DFT results

crystal  case  functional  remark  result
an O vacancy near the interface of SiO2 on Si(001) (model 2)  1.4 Å into the amorphous SiO2 from interface 1, total charge 0, reaction: Si-Si + H2O → Si-OH + H-Si  r²SCAN+rVV10  one path at one site in one model; the reactants have a lower arrangement; not checked against measurements  forward activation energy 1.35 eV; ΔE_rxn -0.92 eV
O vacancy in the near-interface region of SiO2 on polar-face 4H-SiC  5.2 Å into the amorphous SiO2 from interface 1, the Si face, (0001), of 4H-SiC against SiO2, total charge 0, reaction: Si-Si + H2O → Si-OH + H-Si  r²SCAN+rVV10  one path at one site in one model; not checked against measurements  forward activation energy 1.24 eV; reverse activation energy 3.18 eV; ΔE_rxn -1.94 eV